Formula & Space group & Functional & D(E) averaged from about 0.2 eV below to about 0.2 eV above E$_{F}$ [states/eV per atom] & Average Fermi velocity [10⁵ m/s] \\
\hline
Ba$_{2}$NiCd & R3m, No. 160 & HSE & 0.646 & 3.722 \\